DFT results

1. tetragonal Nb2MoZn [P4/mmm]: LDA (VWN) N(E) within ~0.4 eV of E_F 0.600 states/eV per atom
2. epsilon-Co3N, As_N, with 25% arsenic: optB86b-vdW N(E) within ~0.4 eV of E_F 1.294 states/eV per atom, spin polarization near E_F -42.82 %, total magnetic moment per cell 10.22 μ_B, maximum spin magnetic moment on a single atom 1.238 μ_B
3. hexagonal Y6FeSb2 [P-62m]: HSE06 (remark: doubtful: the cells may be in different spin or electronic states, so their differences needn't come from the stated change) N(E) within ~0.4 eV of E_F 0.687 states/eV per atom, spin polarization near E_F -17.93 %, maximum spin magnetic moment on a single atom 3.104 μ_B
4. cubic LiPd2 [Fd-3m], Ag_Li, 1 of 8 replaced: PBEsol N(E) within ~0.4 eV of E_F 0.447 states/eV per atom
5. hexagonal SrCu3Ge2 [P6_3/mmc], Li_Cu (7-fold site), 1 of 18 replaced: rev-vdW-DF2 N(E) within ~0.4 eV of E_F 0.383 states/eV per atom
6. monoclinic Sr2IrInO6 [C2/m]: r2SCAN N(E) within ~0.4 eV of E_F 0.333 states/eV per atom, spin polarization near E_F -90.65 %, maximum spin magnetic moment on a single atom 0.971 μ_B
7. tetragonal Mg2Sn5 [P4/mbm], Pb_Sn (site 1 of 2), with 5% lead: HSE12 (remark: doubtful) N(E) within ~0.4 eV of E_F 0.391 states/eV per atom
8. orthorhombic Ba2CuO3 [Immm]: MVS (remark: doubtful: a missing or small moment may come from starting with too little spin, or none) N(E) within ~0.4 eV of E_F 0.123 states/eV per atom
9. tetragonal FeAl3Si2 [I4cm], Co_Fe, 1 of 4 replaced: optB88-vdW N(E) within ~0.4 eV of E_F 0.242 states/eV per atom
10. cubic MnCu3Te4 [P-43m]: LDA N(E) within ~0.4 eV of E_F 0.565 states/eV per atom, spin polarization near E_F 31.42 %, maximum spin magnetic moment on a single atom 2.715 μ_B
11. cubic V3Mn [Pm-3n], Va_Mn[0], cell size N_atoms = 32: vdW-DF3-opt2 N(E) within ~0.4 eV of E_F 1.143 states/eV per atom
12. hexagonal CaNi3Si2 [P6/mmm], N_i[0], cell size N_atoms = 36: TM N(E) within ~0.4 eV of E_F 0.512 states/eV per atom